Calculated properties

compound  space group  theory  remark  enthalpy of formation [eV atom⁻¹]
Pd8SnPb3  Pm, No. 6  WC  doubtful: it includes the strain energy of another functional's geometry  -0.3
MgAgInSe3  Cm, No. 8  r²SCAN  -  -0.8